LAK predicts that C4H7BrINS2 (Cc) has a calculated band gap of 3.01 eV.
SevenNet-l3i5 (machine-learned potential) gives ordered Cd0.25Hg0.5Zn0.25Te (I-4, #82) an elastic constant C44 of 20.25 GPa, a Poisson's ratio (Hill average) of 0.332, a longitudinal speed of sound in a polycrystal of 2.886 km/s, a transverse speed of sound in a polycrystal of 1.447 km/s and an elastic Debye temperature of 148.0 K.